DFT results

AM05 run on Hg₂SSe [I4̄2d], Bi replacing Se, site fraction 1/10 (remark: doubtful: it includes the strain energy of another functional's geometry) finished: energy of substitution = 1.6 eV
MACE-MPA-0 (machine-learned potential) run on Sr₃GaSb₃ [P2₁/c], Si replacing Ga (site 1 of 2), site fraction 1/8 finished: energy of substitution = 0.9 eV
HSE06 run on Ca3ScAu4 [P4/mmm], Ga substituting for Au (14-fold site), 1 in 16 (remark: doubtful) finished: energy of substitution = 0.6 eV
HSE06 run on beta-zirconium monosilicide [Cmcm], Ni replacing Si, site fraction 1/12 finished: energy of substitution = 0.8 eV
MACE-MPA-0 (machine-learned potential) run on WMn₄Al [F4̄3m], Fe replacing Mn, site fraction 1/16 finished: energy of substitution = 0.2 eV
HSE06 run on NaPt₃O₄ [Pm3̄n], N replacing O, site fraction 1/16 (remark: doubtful: it includes the strain energy of another functional's geometry) finished: energy of substitution = 3.0 eV
PBEsol run on Pb₂STe [Pmc2₁], Bi replacing Pb (6-fold site), site fraction 1/16 finished: energy of substitution = 0.8 eV
PBEsol run on Pd₆Sn₂Te [P6̄2m], Fe replacing Pd (13-fold site), site fraction 1/18 (remark: doubtful) finished: energy of substitution = 1.5 eV
r2SCAN run on UFe2P2 [I4/mmm], Co substituting for Fe, 1 in 10 (remark: doubtful) finished: energy of substitution = -0.4 eV
HSE06 run on NiAs-type AlAs [P63/mmc], Co substituting for Al, 1 in 18 (remark: doubtful: it includes the strain energy of another functional's geometry) finished: energy of substitution = 1.0 eV
r2SCAN+rVV10+SOC run on Cu3Au-type Ni₃Sn, Lu replacing Sn, site fraction 1/8 finished: energy of substitution = -0.4 eV
SCAN+rVV10 run on In₄S₃Se₃ [C2], As replacing Se (site 2 of 2), site fraction 1/9 (remark: doubtful: it includes the strain energy of another functional's geometry) finished: energy of substitution = 1.9 eV
PBEsol run on Hg₃AsS₄Br [P6₃mc], Ga replacing Hg, site fraction 1/12 (remark: doubtful) finished: energy of substitution = -0.1 eV
PBEsol run on Ga₃AlAsSb₃ [Pmm2], Si replacing Ga (next to 4 Sb), site fraction 1/12 finished: energy of substitution = 1.2 eV
AM05 run on tetragonal SrHfO3 [I4/mcm], Mg substituting for Sr, 1 in 6 (remark: doubtful: it includes the strain energy of another functional's geometry) finished: energy of substitution = 2.9 eV
vdW-DF3-opt2 run on Ti2VMo5 [I4/mmm], Ta substituting for V, 1 in 4 (remark: doubtful: it includes the strain energy of another functional's geometry) finished: energy of substitution = -0.2 eV